[SOGGA] orthorhombic BeGePAs [I212121], neutral P vacancy, 64-site supercell, all Δμ = 0 relative to the elemental phases (remark: doubtful: it includes the strain energy of another functional's geometry): E_f = 2.8 eV
[r2SCAN] orthorhombic BaCu2Al3 [Cmcm], neutral Cu vacancy, 24-site supercell, all Δμ = 0 relative to the elemental phases: E_f = 1.6 eV
[SevenNet-l3i5 (machine-learned potential)] trigonal Co2Pt3Ni [P-3], neutral Co-on-Ni antisite, 36-site supercell, all Δμ = 0 relative to the elemental phases: E_f = -0.1 eV
[TM] tetragonal V5RhSi2 [P-4m2], neutral vanadium vacancy (site 1 of 2), 32-site supercell, all Δμ = 0 relative to the elemental phases (remark: doubtful: it includes the strain energy of another functional's geometry): E_f = 2.6 eV
[LDA] monoclinic Ag2HgSe2 [C2/m], neutral interstitial F, 35-site supercell, all Δμ = 0 relative to the elemental phases (remark: doubtful: it includes the strain energy of another functional's geometry): E_f = -2.0 eV
[HSE06] monoclinic In7GaTe8 [C2], neutral Te vacancy (site 4 of 4), 32-site supercell, all Δμ = 0 relative to the elemental phases (remark: doubtful: it includes the strain energy of another functional's geometry): E_f = 1.5 eV
[r2SCAN] tetragonal Ba2SrPd4Sn3 [P-4m2], neutral Ba vacancy, 30-site supercell, all Δμ = 0 relative to the elemental phases (remark: doubtful: it includes the strain energy of another functional's geometry): E_f = 2.7 eV
[GAM] tetragonal La2CdZnAs2O2 [P-4m2], neutral Zn vacancy, 32-site supercell, all Δμ = 0 relative to the elemental phases (remark: doubtful: it includes the strain energy of another functional's geometry): E_f = 0.7 eV
[r2SCAN] cubic La4PoTe3 [Pm-3m], neutral La vacancy (next to 2 Po and 4 Te), 32-site supercell, all Δμ = 0 relative to the elemental phases (remark: doubtful): E_f = 1.3 eV
[PET-OMAD-S (machine-learned potential)] monoclinic Ag3Al5 [P2/m], neutral Al vacancy (next to 4 Ag and 8 Al), 32-site supercell, μ_Ag at the Ag-rich limit: E_f = 0.5 eV
[r2SCAN] tetragonal Ir2Zn2Ga [P4/mbm], neutral Zn vacancy, 30-site supercell, all Δμ = 0 relative to the elemental phases: E_f = 1.6 eV
[r2SCAN] triclinic Ta3WTi2C6 [P-1], neutral Ta-on-Ti antisite, 24-site supercell, all Δμ = 0 relative to the elemental phases: E_f = 0.8 eV
[r2SCAN] hexagonal CuGe [P63/mmc], neutral Ge vacancy, 32-site supercell, μ_Ge at the Ge-rich limit: E_f = 0.9 eV
[r2SCAN+rVV10] MnIrPt2 [P4/mmm], neutral Mn-on-Pt antisite, 32-atom cell, from the pure elements: E_f = -0.5 eV
[MACE-MPA-0+D3(BJ) (machine-learned potential)] SnPtS4 [P3m1], neutral Sn interstitial, 24-atom cell, from the pure elements: E_f = 1.0 eV
[MACE-MPA-0 (machine-learned potential)] tetragonal BaCuSi [P4/nmm], neutral interstitial H, 24-site supercell, all Δμ = 0 relative to the elemental phases: E_f = -0.5 eV
[r2SCAN] CsCl-type ScIr, neutral Sc-on-Ir antisite, 32-site supercell, μ_Ir at the Ir-rich limit: E_f = 4.7 eV
[PBEsol] In2GaN3 [P-4m2], neutral In vacancy (site 2 of 3), 48-atom cell, from the pure elements: E_f = 6.3 eV
[WC] AgBi2O3F [P21/m], neutral O vacancy (next to 3 Bi), 28-atom cell, from the pure elements (remark: doubtful: it includes the strain energy of another functional's geometry): E_f = 3.1 eV
[PBEsol] trigonal B6P2AsSb3 [P3m1], neutral P-on-As antisite, 48-site supercell, all Δμ = 0 relative to the elemental phases: E_f = -0.5 eV
[HSE06] tetragonal SrZr2Pt2 [I4/mmm], neutral Zr interstitial, 25-site supercell, all Δμ = 0 relative to the elemental phases (remark: doubtful: it includes the strain energy of another functional's geometry): E_f = 2.7 eV
[PET-OMat-S (machine-learned potential)] Hf3Zr3ZnBi2 [P31m], neutral Zn-on-Zr antisite, 27-atom cell, from the pure elements: E_f = 1.6 eV
[PBEsol] tetragonal MnIr3 [I4/mmm], neutral Mn vacancy, 32-site supercell, μ_Mn at the Mn-rich limit: E_f = 2.5 eV
[SevenNet-0 (machine-learned potential)] rhombohedral KBa2O6I [R-3], neutral O vacancy, 30-site supercell, all Δμ = 0 relative to the elemental phases: E_f = 2.3 eV